1. ZrTa2C3 [P-3m1], neutral C vacancy (site 3 of 4), 36-atom cell, from the pure elements: PET-MAD-S 1.6 (machine-learned potential) formation energy 1.43 eV
2. trigonal ordered WS1.25Se0.75 [P3m1, #156], neutral vacant Se site (Va_Se) (site 2 of 3), 36-atom cell, chemical potentials of the pure elements: DFT-r2SCAN (remark: doubtful: it includes the strain energy of another functional's geometry) formation energy 2.54 eV
3. BiSb3Se3Te3, neutral vacant Se site (Va_Se) (next to 1 Bi and 5 Sb) in a sheet, 20-atom cell, chemical potentials of the pure elements: DFT-PBE formation energy 1.73 eV
4. rhombohedral LiMg2Pt [R-3m, #166], neutral Mg-on-Pt antisite defect (Mg_Pt), biaxially strained by +2% in the (111) plane, supercell of 32 atoms, pure-element chemical potentials: PET-MAD-S 1.6 (machine-learned potential) formation energy 2.94 eV
5. tetragonal Hf2PtNiGe2 [P-4m2, #115], neutral Ni-on-Pt antisite defect (Ni_Pt), 24-atom cell, chemical potentials of the pure elements: TPSS (remark: doubtful: it includes the strain energy of another functional's geometry) formation energy 0.58 eV
6. trigonal ordered GaSb0.5As0.5 [P3m1, #156], neutral vacant Sb site (Va_Sb) (site 1 of 3), 36-atom cell, chemical potentials of the pure elements: MACE-MPA-0 (machine-learned potential) formation energy 2.13 eV
7. Se [P3121], neutral Se vacancy, 27-atom cell, from the pure elements: r2SCAN+D4 (remark: doubtful: it includes the strain energy of another functional's geometry) formation energy 1.23 eV
8. trigonal ordered WSSe0.5Te0.5 [P3m1, #156], neutral vacant Te site (Va_Te), 24-atom cell, chemical potentials of the pure elements: r2SCAN+D3(BJ) formation energy 1.75 eV